First-principles data

Ti<sub>2</sub>Mo<sub>2</sub>Rh(110) slab (space group #139), 6.6 Å film by HSE06 => computed band-gap energy 0.00 eV
CrRh<sub>6</sub>Ga (space group #123), v<sub>Ga</sub><sup>0</sup> center, 32-atom cell by r2SCAN => average outward relaxation of the first-neighbor shell around the defect -0.024 Å, maximum host-atom displacement Δr<sub>max</sub> 0.027 Å
BaN<sub>6</sub>(010) slab (space group #11), 4.3 Å film by HISS => computed band-gap energy 5.27 eV
ordered Ti<sub>2</sub>Pt<sub>2</sub>Al<sub>0.5</sub>In<sub>0.5</sub>Sb (space group #82) by HSE06 => heat of formation -1.01 eV/atom
Hf<sub>2</sub>TiSnS<sub>6</sub>Se<sub>2</sub> (space group #8) by HSE06+D3(BJ) (remark: doubtful: it includes the strain energy of another functional's geometry) => mixing enthalpy with respect to Pm HfTiS<sub>3</sub>Se and Pm HfSnS<sub>3</sub>Se 18.73 meV atom⁻¹
SrNb<sub>2</sub>O<sub>6</sub> (space group #12), S<sub>O</sub> center (site 1 of 3), 1 in 18 by r2SCAN => lattice parameter a 10.16 Å, b-axis length 3.848 Å, c 7.863 Å, avg. dopant–NN distance 2.266 Å, ΔV<sub>atom</sub>/V<sub>atom</sub> 4.266 %
CaAgGe2 (space group Pnma), (010) surface, 10.8 Å film by HSE06 => DOS near E<sub>F</sub> (about ±0.2 eV) 0.311 states/eV per atom
ordered HgS<sub>0.6</sub>Se<sub>0.4</sub>(100) slab (space group #5), 14.2 Å film by HSE06 => computed band-gap energy 1.39 eV
GaAlAsSb (space group Pmm2), (010) surface, 14.6 Å film by HSE06 => computed band-gap energy 1.03 eV
In5Ga2Sb7 (space group F222), Cd substituting for In (site 2 of 3), 20% Cd by MS1 => DOS near E<sub>F</sub> (about ±0.4 eV) 0.415 states/eV per atom
HfTaAg (space group #129) by r2SCAN+D3(BJ) => computed band-gap energy 0.00 eV
Mg5Pd4Sn (space group P4/mmm), (110) surface, 4.4 Å film by HSE06 => WF 3.97 eV